Simulation summary

Task: estimate the DFT (r2SCAN) result for AcOF [P4/nmm].
Answer: ΔHf -4.1 eV atom⁻¹

Task: estimate the DFT (r2SCAN) result for LiCuF4 [I4/mcm].
Answer: ΔHf -2.1 eV atom⁻¹

Q: What does DFT (r2SCAN) give for Sr3Cu2H9 [P-3m1]?
A: The ΔHf is -0.4 eV atom⁻¹.

Task: estimate the DFT (r2SCAN) result for Sc2Co3Al [R32].
Answer: ΔHf -0.4 eV atom⁻¹

Q: What does DFT (r2SCAN) give for Li3MgCd2P3 [P3m1]?
A: The ΔHf is -0.7 eV atom⁻¹.

Q: What does r²SCAN+U give for MnSnWO6 [P42nm]?
A: The ΔHf is -2.1 eV atom⁻¹.

Q: What does r²SCAN+rVV10 give for Ca3BiS3I3 [R-3m]?
A: The ΔHf is -1.6 eV atom⁻¹.

Task: estimate the DFT (r2SCAN) result for CsMn2N2 [I4/mmm].
Answer: ΔHf -0.5 eV atom⁻¹